- Zn$_3$HgSe$_2$Te$_2$ (R3m), uniaxially strained by +1% along [1$\bar{1}$00]: Stillinger-Weber (force field) lowest Γ-point phonon frequency excluding acoustic modes (imaginary reported as negative) 37.25 1/cm
- Zn$_5$CuNi$_2$ (I4/mmm): MACE-MPA-0 (machine-learned potential) lowest Γ-point phonon frequency excluding acoustic modes (imaginary reported as negative) 77.82 1/cm
- AuCaAs (I4$_1$md): PET-OMAD-S (machine-learned potential) lowest Γ-point phonon frequency excluding acoustic modes (imaginary reported as negative) 46.36 1/cm
- Zr4Si2CN (P-3m1), -2.25% biaxial strain in the (0001) plane: DFT (r2SCAN) lowest Γ-point phonon frequency excluding acoustic modes (imaginary reported as negative) 86.34 1/cm
- CdAg$_2$SiS$_4$ (I$\bar{4}$2m): PET-OMat-S (machine-learned potential) lowest Γ-point phonon frequency excluding acoustic modes (imaginary reported as negative) 39.37 1/cm, average lattice thermal conductivity at 300 K 0.647 W/m-K, in-plane (⊥ c) lattice thermal conductivity at 300 K 0.682 W/m-K, lattice contribution to the c-axis thermal conductivity at 300 K 0.576 W/m-K, isotropic average of the lattice thermal conductivity tensor at 300 K in the absence of isotopic disorder 0.648 W/m-K
- Lu2HfN3 (P-3m1): DFT (PBEsol) lowest Γ-point phonon frequency excluding acoustic modes (imaginary reported as negative) 102.2 1/cm
- hexagonal diamond Sn, -1.5% biaxial strain parallel to (0001): MACE-MPA-0 (machine-learned potential) lowest Γ-point phonon frequency excluding acoustic modes (imaginary reported as negative) 32.81 1/cm
- Ca$_3$PBrI$_2$ (Pm): MACE-MPA-0+D3(BJ) (machine-learned potential) lowest Γ-point phonon frequency excluding acoustic modes (imaginary reported as negative) -26.35 1/cm
- CdHg2Zn3S6 (Pmm2): PET-OMat-S+D3(BJ) (machine-learned potential) lowest Γ-point phonon frequency excluding acoustic modes (imaginary reported as negative) 21.25 1/cm, average lattice thermal conductivity at 300 K 2.013 W/m-K, isotropic average of the lattice thermal conductivity tensor at 300 K in the absence of isotopic disorder 2.065 W/m-K
- Pb$_4$SSe$_2$Te (P4/mmm), +0.5% biaxial strain parallel to (001): DFT (PBEsol) lowest Γ-point phonon frequency excluding acoustic modes (imaginary reported as negative) -52.30 1/cm
- ordered GeS$_{0.6}$Se$_{0.4}$ (C2/m): PET-OMAD-S (machine-learned potential) lowest Γ-point phonon frequency excluding acoustic modes (imaginary reported as negative) -88.01 1/cm
- PtSbTe (Pmn21): DFT (PBEsol) lowest Γ-point phonon frequency excluding acoustic modes (imaginary reported as negative) 59.76 1/cm
- TaSi (Pnma): DFT (r2SCAN) lowest Γ-point phonon frequency excluding acoustic modes (imaginary reported as negative) 100.5 1/cm
- As1 Bi1 Sr2 Zn1 (Cmc21): DFT (PBEsol) lowest Γ-point phonon frequency excluding acoustic modes (imaginary reported as negative) 40.29 1/cm
- YMn2Ga2C (P4/mmm), -3% uniaxial strain along [100], other dimensions held: DFT (r2SCAN) lowest Γ-point phonon frequency excluding acoustic modes (imaginary reported as negative) 148.9 1/cm
- Au2In2B (Immm): PET-MAD-S 1.6 (machine-learned potential) lowest Γ-point phonon frequency excluding acoustic modes (imaginary reported as negative) -169.8 1/cm
- CdI2-type SiS$_2$, uniaxially strained by +1% along [11$\bar{2}$0]: optB88-vdW lowest Γ-point phonon frequency excluding acoustic modes (imaginary reported as negative) 223.4 1/cm
- Li2MgSnSe4 (I-4): DFT (PBEsol) lowest Γ-point phonon frequency excluding acoustic modes (imaginary reported as negative) 60.35 1/cm
- Ge$_4$Si$_3$C (P3m1): HSE12 lowest Γ-point phonon frequency excluding acoustic modes (imaginary reported as negative) 67.80 1/cm
- SnZn$_4$SiO$_8$ (F$\bar{4}$3m): DFT (PBEsol) lowest Γ-point phonon frequency excluding acoustic modes (imaginary reported as negative) 78.58 1/cm, orientationally averaged electronic relative permittivity ε$_r$,∞ 4.622, average lattice thermal conductivity at 300 K 3.805 W/m-K, isotropic average of the lattice thermal conductivity tensor at 300 K in the absence of isotopic disorder 3.836 W/m-K, long-wavelength index of refraction (isotropic average) 2.150, birefringence (n$_e$ − n$_o$) 0.000
- AuBa$_2$ (P$\bar{3}$m1), under +4.5% shear between [11$\bar{2}$0] and [0001]: vdW-DF2 lowest Γ-point phonon frequency excluding acoustic modes (imaginary reported as negative) 56.64 1/cm
- Al$_2$ZnZr (P4/mmm), pressurized to 1.5 GPa: DFT (r2SCAN) lowest Γ-point phonon frequency excluding acoustic modes (imaginary reported as negative) 140.1 1/cm
- Ga$_3$P$_2$As (C2/m): DFT (PBEsol) lowest Γ-point phonon frequency excluding acoustic modes (imaginary reported as negative) 58.29 1/cm, average lattice thermal conductivity at 300 K 26.86 W/m-K, isotropic average of the lattice thermal conductivity tensor at 300 K in the absence of isotopic disorder 27.50 W/m-K
- PtIrScZn (F$\bar{4}$3m): PET-MAD-S 1.6 (machine-learned potential) lowest Γ-point phonon frequency excluding acoustic modes (imaginary reported as negative) 119.6 1/cm
- Cd3ZnSe3Te (Pm), -1.6% biaxial strain in the (010) plane: hybrid DFT (HSE06) lowest Γ-point phonon frequency excluding acoustic modes (imaginary reported as negative) 36.01 1/cm
- tetragonal scheelite VBiO$_4$, -1% biaxial strain parallel to (001): DFT (r2SCAN) lowest Γ-point phonon frequency excluding acoustic modes (imaginary reported as negative) 63.44 1/cm, orientationally averaged electronic relative permittivity ε$_r$,∞ 6.454, long-wavelength index of refraction (isotropic average) 2.541, birefringence (n$_e$ − n$_o$) -0.208; vs expt.: unstrained VBiO4 (phase not stated): refractive index 2.45 (single crystal, at 670 nm, mean refractive index)
- Be$_2$HgCd$_2$Se$_5$ (R3m): DFT (r2SCAN) lowest Γ-point phonon frequency excluding acoustic modes (imaginary reported as negative) 20.29 1/cm
- K2InBr5 (C2): DFT (PBEsol) lowest Γ-point phonon frequency excluding acoustic modes (imaginary reported as negative) 24.02 1/cm
- Ge$_2$Bi$_2$Se$_5$ (R3m): rVV10 lowest Γ-point phonon frequency excluding acoustic modes (imaginary reported as negative) 23.31 1/cm
- HgNa$_2$GeSe$_4$ (I$\bar{4}$2m): PET-OMAD-S (machine-learned potential) lowest Γ-point phonon frequency excluding acoustic modes (imaginary reported as negative) 32.29 1/cm
- NbMoZrN$_3$ (P3m1): DFT (r2SCAN) lowest Γ-point phonon frequency excluding acoustic modes (imaginary reported as negative) 111.8 1/cm
- ZnCd$_2$Te$_3$ (P3m1), +0.5% biaxial strain parallel to (0001): hybrid DFT (HSE06) lowest Γ-point phonon frequency excluding acoustic modes (imaginary reported as negative) 29.38 1/cm